DFT-HSE06 predicts that As on Si's site next to interstitial N in diamond cubic Si (Fd-3m) (remark: shallow levels aren't counted) has a highest stable charge state q$_{max}$ of 2 e and a lowest stable net charge of 0 e.